Computed values

- YCr2AlO6 in R3, #146, R3-ordered, unlike-pair fraction 12%: HSEsol (remark: not the ground state) calculated VBM–CBM gap 4.06 eV